Relaxed structures from a DFT study of the reaction AsCl3(g) → AsCl2* + Cl* (dissociative adsorption; AsCl2 goes to the Ge rest atom and Cl to the Ge adatom) at an adatom and the nearest rest atom (bare Ge and bare Ge) on clean Ge(111)-2×2 with adatoms

They can include metastable forms and reference structures, such as a clean host or a free molecule. Learned potentials proposed many of the starting structures, and made any amorphous part.

A slab (AsCl3Ge99H12), relaxed in r2SCAN+rVV10 with the first 36 atoms held:
115
Lattice="13.8573 0 0 6.9286 12.0007 0 0 0 30" pbc="T T F"
H 0 0 6
H 6.929 0 6
H 3.464 2 6
H 10.393 2 6
H 6.929 4 6
H 13.857 4 6
H 3.464 6 6
H 10.393 6 6
H 6.929 8.001 6
H 13.857 8.001 6
H 10.393 10.001 6
H 17.322 10.001 6
Ge 0 0 7.54
Ge 6.929 0 7.54
Ge 3.464 2 7.54
Ge 10.393 2 7.54
Ge 6.929 4 7.54
Ge 13.857 4 7.54
Ge 3.464 6 7.54
Ge 10.393 6 7.54
Ge 6.929 8.001 7.54
Ge 13.857 8.001 7.54
Ge 10.393 10.001 7.54
Ge 17.322 10.001 7.54
Ge 2.309 0 8.357
Ge 9.238 0 8.357
Ge 5.774 2 8.357
Ge 12.703 2 8.357
Ge 2.309 4 8.357
Ge 9.238 4 8.357
Ge 5.774 6 8.357
Ge 12.703 6 8.357
Ge 9.238 8.001 8.357
Ge 16.167 8.001 8.357
Ge 5.774 10.001 8.357
Ge 12.703 10.001 8.357
Ge 2.305 0.009 10.808
Ge 5.773 2 10.76
Ge 12.712 2.004 10.806
Ge 2.305 3.994 10.809
Ge 9.233 4.008 10.808
Ge 5.783 5.998 10.806
Ge 12.702 6.001 10.76
Ge 9.233 7.993 10.808
Ge 16.161 8.008 10.807
Ge 5.774 10.001 10.759
Ge 12.708 10.001 10.807
Ge 16.161 11.994 10.808
Ge 4.63 0.02 11.599
Ge 8.06 2 11.599
Ge 4.631 3.979 11.598
Ge 11.559 4.021 11.598
Ge 14.989 6 11.599
Ge 4.632 8.017 11.588
Ge 11.559 7.979 11.598
Ge 8.061 10 11.596
Ge 18.49 11.984 11.588
Ge 1.155 2.001 11.67
Ge 8.084 5.999 11.67
Ge 15.009 10.001 11.666
Ge 4.661 3.925 14.049
Ge 11.589 4.076 14.05
Ge 11.59 7.926 14.05
Ge 4.663 8.066 14.035
Ge 7.998 10.002 14.046
Ge 18.522 11.936 14.035
Ge 4.66 0.075 14.051
Ge 7.996 2.002 14.051
Ge 15.011 2.003 14.146
Ge 8.082 6 14.146
Ge 14.925 6.002 14.051
Ge 15.001 10.002 14.139
Ge 10.392 2.002 14.481
Ge 3.464 5.995 14.482
Ge 10.393 9.999 14.478
Ge 13.86 0.007 14.999
Ge 3.455 2.001 15.008
Ge 6.932 4.008 15.007
Ge 13.859 3.994 15.007
Ge 10.384 6 15.007
Ge 6.931 7.995 14.998
Ge 13.859 8.007 15.009
Ge 17.314 10.001 14.954
Ge 13.859 11.996 15.009
Ge 10.388 2.008 16.87
Ge 17.316 6.024 16.87
Ge 10.389 10.019 16.869
Ge 17.488 10.01 17.432
Ge 6.844 0.147 17.511
Ge 3.63 2.012 17.512
Ge 6.833 3.862 17.512
Ge 13.766 4.151 17.513
Ge 10.559 6.008 17.512
Ge 13.768 7.866 17.51
Ge 6.849 8.143 17.501
Ge 20.703 11.87 17.502
Ge 9.29 0.087 18.027
Ge 12.592 2.001 18.039
Ge 9.282 3.912 18.028
Ge 16.215 4.107 18.023
Ge 5.663 6.01 18.039
Ge 16.214 7.932 18.031
Ge 9.293 8.102 18.031
Ge 12.595 10.007 18.037
Ge 9.29 11.917 18.038
Ge 19.614 10.004 18.716
Ge 5.774 2 18.771
Ge 12.702 6.009 18.771
Ge 10.389 1.983 19.472
Ge 17.318 6.027 19.473
Ge 10.396 10.005 19.466
As 16.906 10.001 20.841
Cl 14.696 10.011 21.042
Cl 17.365 8.347 22.216
Cl 17.38 11.655 22.212

A slab (AsCl3Ge99H12), relaxed in r2SCAN+rVV10 with the first 36 atoms held:
115
Lattice="13.8573 0 0 6.9286 12.0007 0 0 0 30" pbc="T T F"
H 0 0 6
H 6.929 0 6
H 3.464 2 6
H 10.393 2 6
H 6.929 4 6
H 13.857 4 6
H 3.464 6 6
H 10.393 6 6
H 6.929 8.001 6
H 13.857 8.001 6
H 10.393 10.001 6
H 17.322 10.001 6
Ge 0 0 7.54
Ge 6.929 0 7.54
Ge 3.464 2 7.54
Ge 10.393 2 7.54
Ge 6.929 4 7.54
Ge 13.857 4 7.54
Ge 3.464 6 7.54
Ge 10.393 6 7.54
Ge 6.929 8.001 7.54
Ge 13.857 8.001 7.54
Ge 10.393 10.001 7.54
Ge 17.322 10.001 7.54
Ge 2.309 0 8.357
Ge 9.238 0 8.357
Ge 5.774 2 8.357
Ge 12.703 2 8.357
Ge 2.309 4 8.357
Ge 9.238 4 8.357
Ge 5.774 6 8.357
Ge 12.703 6 8.357
Ge 9.238 8.001 8.357
Ge 16.167 8.001 8.357
Ge 5.774 10.001 8.357
Ge 12.703 10.001 8.357
Ge 2.305 0.008 10.807
Ge 5.774 2 10.76
Ge 12.711 2.001 10.807
Ge 2.305 3.993 10.807
Ge 9.234 4.008 10.807
Ge 5.782 6 10.807
Ge 12.703 6 10.76
Ge 9.234 7.993 10.807
Ge 16.162 8.009 10.808
Ge 5.774 10 10.761
Ge 12.711 10.001 10.808
Ge 16.162 11.994 10.808
Ge 4.63 0.019 11.596
Ge 8.062 2 11.596
Ge 4.631 3.98 11.596
Ge 11.559 4.019 11.597
Ge 14.99 5.999 11.596
Ge 4.631 8.019 11.596
Ge 11.56 7.98 11.596
Ge 8.062 10 11.596
Ge 18.488 11.981 11.595
Ge 1.155 2 11.667
Ge 8.084 6 11.667
Ge 15.012 10.001 11.671
Ge 4.657 0.073 14.046
Ge 7.997 2.003 14.046
Ge 4.661 3.927 14.046
Ge 11.588 4.073 14.048
Ge 14.927 5.999 14.047
Ge 11.588 7.925 14.046
Ge 4.662 8.073 14.046
Ge 7.998 10.002 14.046
Ge 18.521 11.928 14.045
Ge 15.012 2.002 14.141
Ge 8.083 6.002 14.141
Ge 15.011 10.002 14.148
Ge 10.392 1.997 14.481
Ge 3.464 5.999 14.481
Ge 10.392 9.997 14.482
Ge 0.005 0.009 15.001
Ge 3.455 2 15.001
Ge 6.933 4.009 15
Ge 13.86 3.992 15.001
Ge 10.384 5.999 15.001
Ge 6.933 7.994 15
Ge 13.86 8.004 14.999
Ge 17.318 10.001 14.998
Ge 13.858 11.998 14.998
Ge 10.391 2.023 16.873
Ge 17.315 6.016 16.872
Ge 10.389 10.022 16.873
Ge 6.839 0.162 17.495
Ge 3.633 2.017 17.501
Ge 6.834 3.864 17.5
Ge 13.766 4.151 17.503
Ge 10.561 6.005 17.503
Ge 13.763 7.854 17.496
Ge 6.848 8.158 17.499
Ge 17.499 10.011 17.494
Ge 20.701 11.859 17.501
Ge 9.288 0.095 18.023
Ge 12.598 2 18.031
Ge 9.281 3.92 18.034
Ge 16.213 4.101 18.029
Ge 5.669 6.013 18.028
Ge 16.213 7.926 18.03
Ge 9.295 8.096 18.026
Ge 12.602 10.008 18.027
Ge 9.291 11.927 18.035
Ge 5.77 2.011 18.768
Ge 12.697 6.001 18.768
Ge 5.78 10.006 18.767
Ge 10.385 1.995 19.466
Ge 17.318 6.014 19.466
Ge 10.4 10.005 19.467
As 15.011 10.004 20.52
Cl 14.044 8.336 21.565
Cl 16.937 10.003 21.57
Cl 14.047 11.676 21.562

A slab (AsCl3Ge99H12), relaxed in r2SCAN+rVV10 with the first 36 atoms held:
115
Lattice="13.8573 0 0 6.9286 12.0007 0 0 0 30" pbc="T T F"
H 0 0 6
H 6.929 0 6
H 3.464 2 6
H 10.393 2 6
H 6.929 4 6
H 13.857 4 6
H 3.464 6 6
H 10.393 6 6
H 6.929 8.001 6
H 13.857 8.001 6
H 10.393 10.001 6
H 17.322 10.001 6
Ge 0 0 7.54
Ge 6.929 0 7.54
Ge 3.464 2 7.54
Ge 10.393 2 7.54
Ge 6.929 4 7.54
Ge 13.857 4 7.54
Ge 3.464 6 7.54
Ge 10.393 6 7.54
Ge 6.929 8.001 7.54
Ge 13.857 8.001 7.54
Ge 10.393 10.001 7.54
Ge 17.322 10.001 7.54
Ge 2.309 0 8.357
Ge 9.238 0 8.357
Ge 5.774 2 8.357
Ge 12.703 2 8.357
Ge 2.309 4 8.357
Ge 9.238 4 8.357
Ge 5.774 6 8.357
Ge 12.703 6 8.357
Ge 9.238 8.001 8.357
Ge 16.167 8.001 8.357
Ge 5.774 10.001 8.357
Ge 12.703 10.001 8.357
Ge 2.305 0.008 10.808
Ge 5.774 2.001 10.76
Ge 12.712 1.997 10.806
Ge 2.305 3.993 10.808
Ge 9.232 4.008 10.807
Ge 5.779 6.001 10.807
Ge 12.703 6.001 10.759
Ge 9.233 7.994 10.808
Ge 16.162 8.009 10.808
Ge 5.774 10 10.76
Ge 12.712 10.005 10.806
Ge 16.162 11.994 10.809
Ge 4.631 0.021 11.597
Ge 8.06 1.999 11.599
Ge 4.63 3.979 11.598
Ge 11.561 4.016 11.588
Ge 14.99 6 11.597
Ge 4.63 8.02 11.599
Ge 11.562 7.984 11.588
Ge 8.06 10.001 11.599
Ge 18.488 11.979 11.597
Ge 1.155 1.999 11.671
Ge 8.08 6 11.664
Ge 15.012 10.001 11.671
Ge 4.66 0.076 14.048
Ge 4.662 3.926 14.05
Ge 11.592 4.065 14.035
Ge 14.928 6.002 14.048
Ge 11.594 7.936 14.035
Ge 18.518 11.925 14.048
Ge 1.154 2 14.147
Ge 7.997 2.002 14.05
Ge 8.071 6.002 14.137
Ge 18.518 8.075 14.05
Ge 7.997 10.002 14.05
Ge 15.011 10.004 14.147
Ge 10.392 1.994 14.482
Ge 3.467 5.999 14.481
Ge 10.392 10.003 14.482
Ge 0.003 0.007 15.007
Ge 3.455 2 15.007
Ge 6.931 4.007 15.008
Ge 13.86 3.995 15.001
Ge 10.384 6 14.951
Ge 6.931 7.996 15.008
Ge 13.86 8.007 15.001
Ge 17.313 10.001 15.007
Ge 13.859 11.995 15.006
Ge 10.386 2.024 16.87
Ge 17.314 6.017 16.872
Ge 10.386 10.01 16.87
Ge 10.56 6.01 17.427
Ge 6.836 0.151 17.511
Ge 3.63 2.008 17.511
Ge 6.839 3.866 17.511
Ge 13.778 4.141 17.505
Ge 13.774 7.872 17.505
Ge 6.843 8.147 17.513
Ge 17.487 10.013 17.512
Ge 20.689 11.862 17.512
Ge 9.285 0.105 18.024
Ge 12.59 2.009 18.038
Ge 9.286 3.931 18.031
Ge 16.222 4.101 18.035
Ge 5.667 6.006 18.036
Ge 16.218 7.918 18.041
Ge 9.29 8.087 18.026
Ge 12.591 10.003 18.038
Ge 9.281 11.914 18.029
Ge 12.684 6.004 18.715
Ge 5.774 2.008 18.771
Ge 5.774 10 18.772
Ge 10.389 2.03 19.47
Ge 3.471 6.005 19.469
Ge 10.392 9.983 19.47
As 10.057 6.026 20.831
Cl 7.857 6.03 21.137
Cl 10.591 4.361 22.168
Cl 10.601 7.671 22.186
